Simulation summary

ScInGa2Al2N6 [Cm] by rSCAN (remark: doubtful: it includes the strain energy of another functional's geometry) -> alloy formation enthalpy from the Cm parent compounds ScGa₃Al₂N₆ and ScIn₃Al₂N₆ 16.49 meV per atom